First-principles data

compound	space group	system	theory	result
Ba2SrCdGe4Si	Cm	-	DFT (PBEsol)	average volume per atom 25.9 A^3/atom
PtNi3Al4	P4/mmm	(110) surface, 6.1 Å film	DFT (PBEsol)	⟨d_NN⟩ 2.463 Å; slab thickness between the outermost nuclei 4.399 Å; min. internuclear distance 2.385 Å